Calculated properties

* smithsonite (ZnCO3) [R-3c]: r2SCAN meta-GGA density ρ 4.46 g/cm³, energy above the convex hull of competing phases -99 meV per atom, atomization energy per atom 5.07 eV/atom; vs measured: density = 4.434 g/cm³ (hexagonal)
* Cu₂Ge₂Sr [I4/mmm, tetragonal]: r2SCAN meta-GGA incompressibility 80 GPa
* Cu₂GeS₂Se [Cc, monoclinic]: r2SCAN meta-GGA ΔH_f -0.38 eV/atom
* SbSeTe(201̄) [C2/m, monoclinic]: r2SCAN+rVV10 γ_surf 0.22 J m⁻²